Calculated properties

Calculations on the reaction HfCl4 → HfCl3* + Cl* at a full inhibitor layer of N,N-dimethylaniline (bound by PhNMe2 → C8H10N* + ½ H2; 2.0 per nm²), less one molecule per cell, on clean W(110) (in-plane cell area 1.48 nm², pressure of the gas 10 Pa) with transition-state theory on rev-vdW-DF2//r²SCAN+rVV10 (remark: not checked against measurements; from a constrained structure, not a true saddle; the product can fall back, so it assumes a further step that takes 1 s; with estimated vibrations) yield a log10 of net reaction events per site per second at 150 °C, disregarding competing reactions of -2.9, a log10 of net reaction events per site per second at 250 °C, disregarding competing reactions of -2.3 and a log10 of net reaction events per site per second at 350 °C, disregarding competing reactions of -1.8.